{"formula": "HfZrBr7Cl", "sg": "P1", "xc": "PBE+D3(BJ)", "remark": "doubtful", "hole conductivity effective mass (directional harmonic mean) [mₑ]": 1.458}
{"formula": "InGaS2", "sg": "R3m", "xc": "PBE+D3(BJ)", "hole conductivity effective mass (directional harmonic mean) [mₑ]": 0.306, "Voigt–Reuss–Hill shear modulus [GPa]": 19.49, "isotropic Young's modulus in the Voigt–Reuss–Hill (VRH) scheme [GPa]": 48.41, "stiffness matrix element C11 [GPa]": 89.32, "stiffness matrix element C12 [GPa]": 25.85}
{"formula": "GaAl4As5", "sg": "I-4", "xc": "PBEsol", "hole conductivity effective mass (directional harmonic mean) [mₑ]": 0.205}
{"formula": "Ga2LaYO6", "sg": "R32", "xc": "PBE", "remark": "doubtful", "hole conductivity effective mass (directional harmonic mean) [mₑ]": 1.705}
{"formula": "PtS2", "sg": "P-3m1", "case": "freestanding sheet, 4 monolayers", "xc": "PBE+D3(BJ)", "hole conductivity effective mass (directional harmonic mean) [mₑ]": 9.193}
{"formula": "Mg2CdZnO4", "sg": "R3m", "xc": "PBE", "hole conductivity effective mass (directional harmonic mean) [mₑ]": 1.173, "Voigt–Reuss–Hill shear modulus [GPa]": 70.61, "isotropic Young's modulus in the Voigt–Reuss–Hill (VRH) scheme [GPa]": 182.5, "stiffness matrix element C11 [GPa]": 247.8, "stiffness matrix element C12 [GPa]": 97.75}
{"formula": "Zn2SeTe", "sg": "P2", "xc": "PBE+D3(BJ)", "hole conductivity effective mass (directional harmonic mean) [mₑ]": 0.126}
{"formula": "Cs2LiAgCl4", "sg": "P4mm", "xc": "PBEsol", "hole conductivity effective mass (directional harmonic mean) [mₑ]": 1.606, "Voigt–Reuss–Hill shear modulus [GPa]": 6.79, "isotropic Young's modulus in the Voigt–Reuss–Hill (VRH) scheme [GPa]": 18.34, "maximum zone-centre vibrational frequency of the computational cell [cm⁻¹]": 378.9, "ν_H": 0.349}
{"formula": "Cs2Ga2Cl3F3", "sg": "R3m", "xc": "PBE", "hole conductivity effective mass (directional harmonic mean) [mₑ]": 1.661}
{"formula": "AlIn2Ga9N12", "sg": "P31m", "xc": "SCAN", "hole conductivity effective mass (directional harmonic mean) [mₑ]": 0.476}
{"formula": "CdZn3SeSTe2", "sg": "Cm", "xc": "PBE", "hole conductivity effective mass (directional harmonic mean) [mₑ]": 0.192, "Voigt–Reuss–Hill shear modulus [GPa]": 21.49, "isotropic Young's modulus in the Voigt–Reuss–Hill (VRH) scheme [GPa]": 56.11, "maximum zone-centre vibrational frequency of the computational cell [cm⁻¹]": 244.3, "excess enthalpy over a mechanical mixture of Cmm2 CdZn3Se2Te2 and Cmm2 CdZn3S2Te2 [meV/atom]": 1.174}
{"formula": "Co4Sb3AsS4", "sg": "R3", "xc": "PBEsol", "hole conductivity effective mass (directional harmonic mean) [mₑ]": 0.492, "excess enthalpy over a mechanical mixture of P213 CoSbS and P213 CoAsS [meV/atom]": 18.74}